Computed values

r²SCAN+rVV10 with HSE06 band edges run on cadmium sulphide (P6_3mc), S_Cd center, 2b site (1/3, 2/3, 0.25) finished: emission width at 300 K (electron capture at charge +1) = 0.41 eV
r²SCAN+rVV10 with HSE06 band edges run on La3CuSiSe7 (P6_3), V_La center (remark: further charges may be stable) finished: emission width at 300 K (electron capture at charge -2) = 0.29 eV